Calculated properties

- FrCrSe₂(112̄0) surface (#166), d_slab = 5.8 Å: HSE06 hybrid DFT largest spin moment on one atom 3.453 μB
- VWTaC3 (P3m1), (11-20) surface, 6.1 Å film: HISS+SOC (remark: doubtful: it includes the strain energy of another functional's geometry) surface energy 2.95 J/m2
- BaPbO₂ (#26): rev-vdW-DF2 (remark: doubtful) hole mass (harmonic mean over directions) 0.496 m_e
- La₃YPt₈ (#8), calcium at the lanthanum position (Ca(La)) (next to 4 La and 12 Pt), 1/9 substitution: r2SCAN meta-GGA lattice constant a 9.514 Å, lattice constant b 5.492 Å, lattice constant c 9.512 Å, mean distance from the doped site to its 16 nearest neighbours 3.251 Å, change in volume per atom -0.479 %
- ZrTaO₄ (#2), titanium at the zirconium position (Ti(Zr)), 1/6 substitution: PBEsol+DMFT largest lasting moment of a d shell in the paramagnet 0.636 μB, largest instantaneous moment of a d shell 1.315 μB
- Cu3SnSb (P21/m): GGA-PBEsol transverse speed of sound in a polycrystal 1.505 km/s, elastic Debye temperature 198.9 K
- Li2SiO3 (Cmc21), Al substituting for Si, 1 in 6: DFT-LDA net spin moment of the cell 1 μB, largest spin moment on one atom 0.361 μB
- alpha-Ti₂O₃, cadmium at the titanium position (Cd(Ti)), 1/16 substitution: HSE06 hybrid DFT substitution energy 4.32 eV
- ScRhCoSi2 (I-4m2), (100) surface, 3.8 Å film: r2SCAN meta-GGA work function 4.58 eV
- rutile GeO₂(100) surface, d_slab = 4.4 Å: DFT-LDA ionization energy 8.89 eV
- AgAu₃Sn(110) surface (#15), d_slab = 9.1 Å: r2SCAN meta-GGA work function 4.65 eV
- CsKCd₂P₂ (#164), neutral cesium on the potassium site (Cs(K)), 24-site supercell, all Δμ = 0 relative to the elemental phases: MACE-MPA-0 (machine-learned potential) defect formation energy 0.33 eV
- YPdBi₂ (#129): GGA-PBEsol lattice constant a 4.577 Å, lattice constant c 9.304 Å, density 10.45 g/cm³, mean distance to the nearest neighbour 2.987 Å, shortest distance between two atoms 2.795 Å
- Mg₂OS (#59), neutral sulfur interstitial (Sᵢ), calculated in a cell of 32 atoms: GGA-PBEsol theoretical widest gap near the Fermi level 2.770 eV, theoretical gap between filled and empty levels 2.770 eV
- NdO2 (C2/m): GGA-PBEsol shortest distance between two atoms 1.472 Å
- alpha-SnO, bromine at the oxygen position (Br(O)), 1/16 substitution: r2SCAN meta-GGA (remark: doubtful: it includes the strain energy of another functional's geometry) substitution energy 4.13 eV
- Sn₃S₃Se₂Te (#1), antimony at the tellurium position (Sb(Te)), 1/4 substitution: r2SCAN+D3(BJ) lattice constant a 3.767 Å, lattice constant b 6.356 Å, lattice constant c 10.08 Å, mean distance from the doped site to its 3 nearest neighbours 2.758 Å, change in volume per atom 1.951 %
- BaSrSn₃O₈ (#8): GGA-PBEsol onset of strong absorption (10 per μm) 3.857 eV, reflectance at 589 nm 12.31 %, refractive index at 589 nm 2.081, extinction coefficient at 589 nm 0.000, refractive index at 193 nm 2.338, extinction coefficient at 193 nm 0.689
- Ca₂Fe₂Ge₂N(010) surface (#12), d_slab = 5.9 Å: WC net moment 0.53 μB/atom
- CrAg₃S₄ (#121), bromine at the sulfur position (Br(S)), 1/16 substitution: GGA-PBEsol substitution energy -0.24 eV
- MgZrTiO₅ (#36), scandium at the titanium position (Sc(Ti)), 1/6 substitution: BEEF-vdW net spin moment of the cell 0.999 μB, largest spin moment on one atom 0.360 μB
- LiYPo₂ (#166), neutral lithium vacancy (V(Li)), 28-site supercell, all Δμ = 0 relative to the elemental phases: SCAN (remark: doubtful: it includes the strain energy of another functional's geometry) defect formation energy 1.94 eV
- Pd₃Ni (#139): GGA-PBEsol lattice constant a 3.790 Å, lattice constant c 7.608 Å, density 11.48 g/cm³, mean distance to the nearest neighbour 2.680 Å, shortest distance between two atoms 2.680 Å
- CdZn5S4Se2 (Pm), neutral Zn vacancy (site 3 of 5), 24-atom cell, from the pure elements: HSE06 hybrid DFT (remark: doubtful: it includes the strain energy of another functional's geometry) defect formation energy 5.05 eV
- Al2GeS (I-42d), (110) surface, 9.9 Å film: HSE06 hybrid DFT theoretical band gap 1.00 eV
- Hf₂ZrTiSe₈ (#1), neutral selenium vacancy (V(Se)) (site 8 of 8), 24-site supercell, all Δμ = 0 relative to the elemental phases: vdW-DF-cx (remark: doubtful: it includes the strain energy of another functional's geometry) defect formation energy 3.76 eV
- WS2O (P6/mmm): GGA-PBEsol energy of formation -0.77 eV/atom
- InGa₄AlSb₆ (#8), neutral antimony vacancy (V(Sb)) (site 2 of 4), 36-site supercell, all Δμ = 0 relative to the elemental phases: HSE06 hybrid DFT (remark: doubtful: it includes the strain energy of another functional's geometry) defect formation energy 3.64 eV
- Ta₅Pt₃ (#65): HSE12s theoretical band gap 0.00 eV
- ScZrInGa (P4mm): HSE06 hybrid DFT (remark: doubtful: it includes the strain energy of another functional's geometry) energy of formation -0.53 eV/atom
- RuPtAl₄(112̄0) surface (#166), d_slab = 4.1 Å: BEEF-vdW (remark: doubtful: it includes the strain energy of another functional's geometry) surface energy 1.44 J/m2
- Ca2Ir3PdGe4 (P-4m2), neutral O interstitial, 30-atom cell, from the pure elements: HSE06 hybrid DFT (remark: doubtful: it includes the strain energy of another functional's geometry) defect formation energy -1.61 eV